According to PBEsol ΔSCF on r2SCAN+rVV10 geometries, a surface Mg atom (bonded to 5 O, and to Si of the adsorbate; 0.1 Å above the adsorbate-free surface's top heavy atom) beside the adsorbed product of the step Si2Cl6 → SiCl3* + SiCl3* (SiCl3 = trichlorosilyl) on clean (100)-oriented MgO surface (areal coverage of 0.71 per square nanometer) (remark: its lab check passed, but had no case like this; its calibration, in a metal, may not carry over; the product may have lower forms) has a core-level Mg 2p3/2 binding energy (from the vacuum level of the adsorbate-free surface, calibrated to one measured line) of 53.58 eV.

At the HSE06-D3(BJ)//r2SCAN+rVV10 level, the reaction Al(N2H4)* + 3 F* → Al vacancy + AlF3(N2H4)(g) at a top Al atom (originally bonded to 3 F and 3 O) on α-Al2O3(0001) slab with a fluorinated surface holding 10.2 F per nm² (rebuilt surface structure, A_cell = 1.37 nm²) (remark: not checked against measurements; the surface has many rebuilt forms, and lower ones may exist) shows a desorption energy of the etch product of 5.43 eV.